We ran r²SCAN on PuBa6O8 [Fm-3m] and found that its electron band mass is 3.90 mₑ.
We ran r²SCAN+rVV10 on C22H32NiO4P2S4 [P-1] and found that its shortest H–C distance is 1.08 angstrom, its shortest C–O distance is 1.35 angstrom, its first-neighbor distance r(C–C) is 1.38 angstrom, its shortest P–O distance is 1.59 angstrom, its shortest P–S distance is 2.01 angstrom and its shortest Ni–S distance is 2.22 angstrom.